Simulation summary

At the DFT (PBEsol) level, MoSi2-type Au2Al [I4/mmm] shows a density of states N(E) averaged over approximately E_F ± 0.2 eV of 0.239 states/eV per atom and a mean Fermi velocity ⟨v_F⟩ of 11.55 10⁵ m/s.

According to WC, Au₂As [Fd3̄m, No. 227] has a density of states N(E) averaged over approximately E_F ± 0.2 eV of 0.253 states/eV per atom.

According to r2SCAN meta-GGA, IrCo₂ [P3̄m1, No. 164] (+2.4% strain applied along the [0001] axis) (remark: not the ground state) has a density of states N(E) averaged over approximately E_F ± 0.2 eV of 1.007 states/eV per atom, a mean Fermi velocity ⟨v_F⟩ of 3.656 10⁵ m/s, an electron spin polarization in an energy window around E_F of -58.31 % and a maximum site-projected spin moment of 2.043 Bohr magnetons.

At the DFT (PBE) level, Hf3TiN4 [Pm-3m] shows a density of states N(E) averaged over approximately E_F ± 0.2 eV of 0.397 states/eV per atom, a G_H of 164.7 GPa, a Hill-averaged Young's modulus of 410.2 GPa, an elastic stiffness c11 of 574.1 GPa, an elastic stiffness c12 of 115.3 GPa and an elastic stiffness c44 of 131.7 GPa.

According to SCAN, Au₂CuInSb [P3m1, No. 156] has a density of states N(E) averaged over approximately E_F ± 0.2 eV of 0.327 states/eV per atom.

According to rev-vdW-DF2, SnReS4 [P2/m] has a density of states N(E) averaged over approximately E_F ± 0.2 eV of 0.622 states/eV per atom.

At the rev-vdW-DF2 level, InSbSeTe₂ [Imm2, No. 44] (lattice fixed to that of BiSbSeTe₂) shows a density of states N(E) averaged over approximately E_F ± 0.2 eV of 0.543 states/eV per atom.

At the vdW-DF-C09 level, a sheet of VOCl (+1% biaxial strain in its plane) shows a density of states N(E) averaged over approximately E_F ± 0.2 eV of 0.798 states/eV per atom, an electron spin polarization in an energy window around E_F of 99.99 %, a maximum site-projected spin moment of 1.895 Bohr magnetons, an elastic strain energy of 1.714 meV/atom and an average in-plane stress σ_2D (+ tensile, − compressive) of 1.495 N/m.

According to r2SCAN meta-GGA, HfTiB₄ [P6/mmm, No. 191] has a density of states N(E) averaged over approximately E_F ± 0.2 eV of 0.120 states/eV per atom.

At the DFT-LDA level, a sheet of HfNbS4 shows a density of states N(E) averaged over approximately E_F ± 0.2 eV of 0.367 states/eV per atom.

At the DFT (PBE) level, Sr₂ZrRuO₆ [I4/m, No. 87] (uniaxial ε_[001] = +2%, ε_⊥ = 0) shows a density of states N(E) averaged over approximately E_F ± 0.2 eV of 0.281 states/eV per atom, an electron spin polarization in an energy window around E_F of -99.16 %, a maximum site-projected spin moment of 1.411 Bohr magnetons, an elastic strain energy of 4.895 meV/atom and a tension-positive uniaxial stress of 5.924 GPa.

According to r2SCAN+rVV10, HfTiN₂ [C2/m, No. 12] (lattice fixed to that of HfZrN₂) has a density of states N(E) averaged over approximately E_F ± 0.2 eV of 0.348 states/eV per atom.

At the DFT (PBEsol) level, SrFe₂HfO₆ [R32, No. 155] shows a density of states N(E) averaged over approximately E_F ± 0.2 eV of 0.419 states/eV per atom, an electron spin polarization in an energy window around E_F of -76.00 % and a maximum site-projected spin moment of 2.586 Bohr magnetons.

According to optB88-vdW, MoAs₂ [C2/m, No. 12] (C2 before optimization) has a density of states N(E) averaged over approximately E_F ± 0.2 eV of 0.351 states/eV per atom.

According to DFT (PBEsol), Au₂PdInSn₄ [P2/m, No. 10] (+0.75% isotropic strain within the (001) plane) has a density of states N(E) averaged over approximately E_F ± 0.2 eV of 0.421 states/eV per atom, an elastic strain energy of 0.510 meV/atom and an average in-plane stress (tensile positive) of 0.558 GPa.

According to DFT (PBEsol), IrCu [Pm3̄m, No. 221] has a density of states N(E) averaged over approximately E_F ± 0.2 eV of 1.749 states/eV per atom, a mean Fermi velocity ⟨v_F⟩ of 3.114 10⁵ m/s and a relative total energy (C2/m phase taken as zero) of -166.3 meV/atom.

At the r2SCAN+rVV10 level, PtNi₃Si₄ [Pm, No. 6] shows a density of states N(E) averaged over approximately E_F ± 0.2 eV of 0.258 states/eV per atom.

According to SCAN, rutile NbO₂ [P4₂/mnm, No. 136] has a density of states N(E) averaged over approximately E_F ± 0.2 eV of 0.459 states/eV per atom.

According to DFT (PBEsol), Sc4RuZnGa2 [R-3m] (-2.25% uniaxial strain along [0001], other dimensions held) has a density of states N(E) averaged over approximately E_F ± 0.2 eV of 0.476 states/eV per atom, an elastic strain energy of 6.663 meV/atom and a tension-positive uniaxial stress of -5.367 GPa.

According to DFT (PBEsol), Zr3CN2 [P-3m1] (+2% biaxial strain in the (0001) plane, other dimensions held) has a density of states N(E) averaged over approximately E_F ± 0.2 eV of 0.307 states/eV per atom, an elastic strain energy of 17.43 meV/atom and an average in-plane stress (tensile positive) of 11.30 GPa.

At the DFT-LDA level, In₂GaAs₂Sb [P3m1, No. 156] (under +5.4% shear between [11̄00] and [0001]) shows a density of states N(E) averaged over approximately E_F ± 0.2 eV of 0.073 states/eV per atom.

At the AM05 level, TaSiC₂ [R3m, No. 160] shows a density of states N(E) averaged over approximately E_F ± 0.2 eV of 0.382 states/eV per atom and a mean Fermi velocity ⟨v_F⟩ of 3.758 10⁵ m/s.

At the DFT (PBE) level, Ti₂PdZn [P4/mmm, No. 123] (+2% biaxial (001) strain at constant perpendicular cell length) shows a density of states N(E) averaged over approximately E_F ± 0.2 eV of 1.168 states/eV per atom, a mean Fermi velocity ⟨v_F⟩ of 2.455 10⁵ m/s, an elastic strain energy of 8.438 meV/atom and an average in-plane stress (tensile positive) of 5.040 GPa.

According to DFT-LDA, LiAg₂Al [Fm3̄m, No. 225] has a density of states N(E) averaged over approximately E_F ± 0.2 eV of 0.262 states/eV per atom and a mean Fermi velocity ⟨v_F⟩ of 12.35 10⁵ m/s.

At the DFT (PBEsol) level, V₂W₃ [C2/m, No. 12] (+1.2% strain applied along the [001] axis) shows a density of states N(E) averaged over approximately E_F ± 0.2 eV of 0.612 states/eV per atom and a tension-positive uniaxial stress of 2.723 GPa.

At the DFT (PBE) level, YTaAg₃Ga₃ [P4̄m2, No. 115] (remark: doubtful) shows a density of states N(E) averaged over approximately E_F ± 0.2 eV of 0.487 states/eV per atom.

At the DFT (PBEsol) level, RuCoNiSi₆ [P3m1, No. 156] shows a density of states N(E) averaged over approximately E_F ± 0.2 eV of 0.364 states/eV per atom.

At the r2SCAN meta-GGA level, Ni2OSI2 [Pmm2] shows a density of states N(E) averaged over approximately E_F ± 0.2 eV of 0.507 states/eV per atom.

At the rVV10 level, HfMoSe₂Te₂ [P2/m, No. 10] shows a density of states N(E) averaged over approximately E_F ± 0.2 eV of 0.596 states/eV per atom, an electron spin polarization in an energy window around E_F of -8.79 % and a maximum site-projected spin moment of 0.467 Bohr magnetons.

At the DFT (PBEsol) level, SrMgCuAs₂ [P3m1, No. 156] (lattice fixed to that of SrMgCuSb₂) shows a density of states N(E) averaged over approximately E_F ± 0.2 eV of 0.550 states/eV per atom.

At the DFT (PBE) level, SrZnOsO₄ [I4mm, No. 107] shows a density of states N(E) averaged over approximately E_F ± 0.2 eV of 0.426 states/eV per atom.

At the DFT (PBEsol) level, Ti₄Si₃Ge [Fmmm, No. 69] shows a density of states N(E) averaged over approximately E_F ± 0.2 eV of 0.582 states/eV per atom.